Within r2SCAN+U, Cs$_2$NaVF$_6$ [C2/m, No. 12] is found to have a mean onsite force constant of the cesium atoms of 39 N/m, a mean onsite force constant of the sodium atoms of 64 N/m, a mean onsite force constant of the vanadium atoms of 409 N/m and a mean onsite force constant of the fluorine atoms of 89 N/m. tetradymite (Bi$_{14}$Te$_{13}$S$_8$) (at 300 K) was studied in r2SCAN+rVV10, where its frequency at 50% cumulative lattice thermal conductivity for 100 nm grains equals 22 1/cm and its frequency at 90% cumulative lattice thermal conductivity for 100 nm grains equals 51 1/cm.